Calculated properties

Within HSE06 hybrid DFT, the $\mathrm{F_{O}}$–$\mathrm{Y_{Zr}}$ complex in monoclinic ZrO$_2$ (P2$_1$/c) (charge -1, spin 1/2, on the O site with 3 Zr at a mean 2.09 Å, about C1 symmetry, nucleus: Zr with 7 O at 2.05 to 2.29 Å, 5.71 Å from the atom with the most spin) (remark: hardly checked against measurements for such a metal; much of the isotropic part may be the PAW potential's error; the isotropic part is numerically unsure by about 3 MHz; the orbital term is left out, and may be large; the isotropic part lacks core polarization) is found to have a smallest-magnitude principal value of the ⁹¹Zr hyperfine tensor of -5.78 MHz, an A(⁹¹Zr) principal value (middle in magnitude) of -6.91 MHz and a zirconium-91 principal hyperfine coupling (largest in magnitude) of -7.38 MHz.